DFT results

| Crystal | Space group | Method | Calculated band gap [eV] |
|---|---|---|---|
| molybdenite (molybdenum disulfide) | P63/mmc | r2SCAN+D4 | 1.1 |
| ordered Hg2Br0.5Cl0.5 | R3m | HSE | 1.7 |